Computed values

Al(dmap)I2 adsorbed on Al/Cu-terminated η2-CuAl(001) (axes b < c < a), dmap: 1-dimethylamino-2-propoxide by rev-vdW-DF2 (remark: some starts fell apart, so it may be short-lived) -> zero-point energy change on adsorption (ΔZPE) 0.01 eV, q_Bader(ads) -0.60 e, adsorbate-induced work function change, one adsorbate per 1.48 nm² -0.29 eV, highest harmonic vibrational frequency of the adsorbate 3046 1/cm
Ti(CH3)2Cp2 adsorbed on Si/Ti-terminated Ti5Si3(0001) by rev-vdW-DF2 (remark: the program warned about an electronic state) -> zero-point energy change on adsorption (ΔZPE) -0.07 eV, q_Bader(ads) -0.75 e, adsorbate-induced work function change, one adsorbate per 1.44 nm² -0.39 eV, highest harmonic vibrational frequency of the adsorbate 3163 1/cm
CH3C(CH2)CH3/NiAl(100) (Al-terminated) by rev-vdW-DF2 -> zero-point energy change on adsorption (ΔZPE) -0.02 eV, q_Bader(ads) -1.39 e, adsorbate-induced work function change, one adsorbate per 1.0 nm² -0.04 eV, highest harmonic vibrational frequency of the adsorbate 2958 1/cm
RuO4 on the Al/Ru-terminated (110) surface of RuAl by rev-vdW-DF2 -> zero-point energy change on adsorption (ΔZPE) -0.03 eV, q_Bader(ads) -4.72 e, adsorbate-induced work function change, one adsorbate per 1.01 nm² -0.03 eV, highest harmonic vibrational frequency of the adsorbate 487 1/cm
Al(CH3)I2 on the Al/Cu-terminated (101) facet of the θ phase of CuAl2 by rev-vdW-DF2 (remark: some starts fell apart, so it may be short-lived) -> zero-point energy change on adsorption (ΔZPE) 0.01 eV, q_Bader(ads) -0.17 e, adsorbate-induced work function change, one adsorbate per 1.41 nm² 0.04 eV, highest harmonic vibrational frequency of the adsorbate 3015 1/cm
SiCl3N(C(CH3)(NCH3))(CH3) adsorbate on the Ni/Si-terminated NiSi (010) facet (Miller indices for b < a < c) by rev-vdW-DF2 (remark: a lower, chelated state may have been missed) -> zero-point energy change on adsorption (ΔZPE) -0.01 eV, q_Bader(ads) -1.29 e, adsorbate-induced work function change, one adsorbate per 1.73 nm² -0.47 eV, highest harmonic vibrational frequency of the adsorbate 3033 1/cm
CH3F adsorbed on Si/Ti-terminated C54-TiSi2(131) (axes a < b < c) by rev-vdW-DF2 -> zero-point energy change on adsorption (ΔZPE) 0.04 eV, q_Bader(ads) -0.02 e, adsorbate-induced work function change, one adsorbate per 1.11 nm² -0.67 eV, highest harmonic vibrational frequency of the adsorbate 3088 1/cm